First-principles data

crystal  symmetry  theory  ΔEf [eV/atom]
orthorhombic RbLiO  Cmce, orthorhombic  DFT-HSE06  -1.4